First-principles data

| crystal | case | functional | remark | stiffened longitudinal acoustic velocity along c [km/s] |
|---|---|---|---|---|
| wurtzite-structure Al0.75Sc0.25N with 6.25% cation-site occupancy by zirconium and 2.08% charge-compensating metal-site vacancies | (0001) epitaxial film, -2% biaxial strain, alloy modeled by one Al32Sc12Zr3N48 SQS | r2SCAN+rVV10 | not checked against measurements | 8.92 |
| Sc-doped wurtzite GaN with Sc on 25% of cation sites | (0001) epitaxial film, -3% biaxial strain, alloy modeled by one Ga36Sc12N48 SQS | DFT-PBEsol | not checked against measurements | 7.71 |
| wurtzite Al0.67Sc0.33N with Lu on 12.5% of the cation sites | stress-free, one quasi-random Al26Sc16Lu6N48 cell | r2SCAN+rVV10 | - | 7.31 |
| Sc-doped wurtzite AlN with Sc on 41.7% of cation sites | (0001) epitaxial film, +2% biaxial strain, alloy modeled by one Al28Sc20N48 SQS | DFT-PBEsol | not checked against measurements | 7.77 |
| wurtzite AlN co-doped with Ca (8.33% of cation sites) and V (4.17% of cation sites) | unstressed, disorder represented by a single Al42Ca4V2N48 quasirandom cell | DFT-PBEsol | - | 9.73 |
| B-doped wurtzite GaN with B on 8.33% of cation sites | (0001) epitaxial film, +1% biaxial strain, alloy modeled by one Ga44B4N48 SQS | DFT-r2SCAN | not checked against measurements | 8.19 |
| Sc-doped wurtzite GaN with Sc on 16.7% of cation sites | (0001) epitaxial film, -2% biaxial strain, alloy modeled by one Ga40Sc8N48 SQS | DFT (LDA) | not checked against measurements | 7.88 |
| La-doped wurtzite Al0.67Sc0.33N with La on 16.7% of cation sites | (0001) epitaxial film, +2% biaxial strain, alloy modeled by one Al24Sc16La8N48 SQS | DFT-PBEsol | not checked against measurements | 6.98 |
| wurtzite GaN co-doped with Be (12.5% of cation sites) and Ti (12.5% of cation sites) | unstressed, disorder represented by a single Ga36Be6Ti6N48 quasirandom cell | r2SCAN+rVV10 | not checked against measurements | 7.85 |
| wurtzite GaN co-doped with Ca (8.33% of cation sites) and Si (8.33% of cation sites) | unstressed, disorder represented by a single Ga40Ca4Si4N48 quasirandom cell | r2SCAN+rVV10 | not checked against measurements | 7.91 |
| oxygen-deficient wurtzite Zn0.67Mg0.33O (2.08% of O sites vacant, no charge compensation) | unstressed, disorder represented by a single Zn32Mg16O47 quasirandom cell | DFT-HSE06 | not checked against measurements | 6.68 |
| wurtzite Al0.67Sc0.33N co-doped with Ca (2.08% of cation sites) and Hf (2.08% of cation sites) | unstressed, disorder represented by a single Al30Sc16HfCaN48 quasirandom cell | DFT-HSE06 | - | 8.44 |
| La-doped wurtzite AlN with La on 4.17% of cation sites | unstressed, disorder represented by a single Al46La2N48 quasirandom cell | DFT-r2SCAN | - | 10.43 |
| wurtzite AlN with Si on 6.25% of the cation sites and compensating vacancies on 2.08% of the cation sites | (0001) film at -3% biaxial strain, one quasi-random Al44Si3N48 cell | DFT-PBEsol | not checked against measurements | 11.41 |
| wurtzite AlN co-doped with Zn (16.7% of cation sites) and Si (16.7% of cation sites) | (0001) epitaxial film, 0% biaxial strain, alloy modeled by one Al32Zn8Si8N48 SQS | DFT-r2SCAN | not checked against measurements | 10.30 |
| wurtzite ZnO with Ti on 2.08% of the cation sites and compensating vacancies on 2.08% of the cation sites | stress-free, one quasi-random Zn46TiO48 cell | DFT-PBEsol | not checked against measurements | 6.19 |
| wurtzite AlN co-doped with Ca (12.5% of cation sites) and Zr (12.5% of cation sites) | unstressed, disorder represented by a single Al36Ca6Zr6N48 quasirandom cell | DFT-HSE06 | - | 8.73 |
| Lu-doped wurtzite Al0.67Sc0.33N with Lu on 8.33% of cation sites | unstressed, disorder represented by a single Al28Sc16Lu4N48 quasirandom cell | DFT-r2SCAN | - | 7.75 |
| wurtzite ZnO co-doped with Li (25% of cation sites) and Al (25% of cation sites) | unstressed, disorder represented by a single Zn24Li12Al12O48 quasirandom cell | DFT-r2SCAN | not checked against measurements | 6.78 |
| wurtzite Al0.75Sc0.25N co-doped with Zn (8.33% of cation sites) and Zr (8.33% of cation sites) | unstressed, disorder represented by a single Al28Sc12Zr4Zn4N48 quasirandom cell | r2SCAN+rVV10 | - | 8.24 |
| wurtzite AlN co-doped with Ca (16.7% of cation sites) and Hf (16.7% of cation sites) | (0001) epitaxial film, +1% biaxial strain, alloy modeled by one Al32Ca8Hf8N48 SQS | r2SCAN+rVV10 | not checked against measurements | 7.18 |
| wurtzite AlN co-doped with Sr (12.5% of cation sites) and Sn (12.5% of cation sites) | unstressed, disorder represented by a single Al36Sr6Sn6N48 quasirandom cell | DFT (LDA) | - | 8.41 |
| wurtzite Al0.67Sc0.33N co-doped with Mg (8.33% of cation sites) and Si (8.33% of cation sites) | unstressed, disorder represented by a single Al24Sc16Si4Mg4N48 quasirandom cell | r2SCAN+rVV10 | - | 8.60 |
| wurtzite-phase Zn0.67Mg0.33O in which selenium occupies 8.33% of the anion positions | unstressed, disorder represented by a single Zn32Mg16O44Se4 quasirandom cell | r2SCAN+rVV10 | not checked against measurements | 6.61 |